Calculated properties

BaCu2SiSe2Te2 (C2) / r2SCAN / directionally averaged hole effective mass (harmonic mean) 1.399 mₑ
KBr2 (R-3m) / MACE-MPA-0+D3(BJ) (machine-learned potential) / mean atomic volume 43.4 Å3/atom
ordered Ge0.5Si3.5C (R3m, No. 160), -2% equibiaxial strain in (0001) / HSE03 / mean atomic volume 15.8 Å3/atom
Ba2AgAs (R-3m) / PET-OMat-S+D3(BJ) (machine-learned potential) / heat of formation -0.62 eV atom⁻¹
InPt3C (Pm-3m, No. 221) / PBEsol / heat of formation 0.23 eV atom⁻¹
YNi3Au2 (P6/mmm) / PBEsol / mean atomic volume 15.7 Å3/atom
CuAuF6 (R-3, No. 148), under +4.5% shear between [0001] and [11-20] / r2SCAN (remark: doubtful) / lowest ω_opt(Γ) (< 0 if imaginary) 59.59 1/cm
GaZr4O2S (P-6m2, No. 187) / HSE06 / calculated band gap 0.00 eV
WIrO5 (Amm2, No. 38) / MACE-MPA-0 (machine-learned potential) / bulk modulus 159 GPa
TiSiP2 (Pm, No. 6) / HSE06 / mean density of states in a window of roughly ±0.2 eV centred on EF 0.031 states/eV per atom
Co3MoTi4 (P4/mmm, No. 123) / MS0 / mean atomic volume 13.6 Å3/atom
GaNaAsH (P3m1, No. 156) / PBEsol / lowest ω_opt(Γ) (< 0 if imaginary) 107.0 1/cm
CsSbCl6 (R-3) / PBEsol+D3(BJ) (remark: without LO-TO splitting) / highest phonon wavenumber at q = 0 (without LO–TO splitting) 329 1/cm
TlMgScCl6 (P312) / PBEsol (remark: without LO-TO splitting) / highest phonon wavenumber at q = 0 (without LO–TO splitting) 330 1/cm
SnSi5 (Imm2, No. 44) / PBEsol / mean atomic volume 22.1 Å3/atom
Al2MgSe4 (P-42m, No. 111) / PET-OMAD-S (machine-learned potential) / bulk modulus 40 GPa
InGa3AsBi3 (Amm2), -0.5% biaxial strain in the (001) plane / MACE-MPA-0+D3(BJ) (machine-learned potential) / lowest ω_opt(Γ) (< 0 if imaginary) 32.30 1/cm
AlInPSb (P2221, No. 17) / LDA / heat of formation -0.21 eV atom⁻¹
RuNiMo (P-6m2, No. 187) / SevenNet-0 (machine-learned potential) / G_VRH 65.96 GPa / VRH Young's modulus 184.5 GPa / C11 421.6 GPa / C12 265.9 GPa / C13 209.4 GPa / C33 505.3 GPa
NaCl2 (C2/m, No. 12) / PET-OMAD-S (machine-learned potential) / mean atomic volume 24.7 Å3/atom
H3S2 (P1, No. 1) / rVV10 / mean atomic volume 14.8 Å3/atom
PH2F3 (Cmcm, No. 63), pressurized to 1.5 GPa / optB88-vdW / mean atomic volume 10.2 Å3/atom
Ga2InBPN3 (Cm, No. 8) / HSE06 / lowest ω_opt(Γ) (< 0 if imaginary) -491.0 1/cm
ZnCaSi (I41md, No. 109) / HSE06 / mean atomic volume 21.6 Å3/atom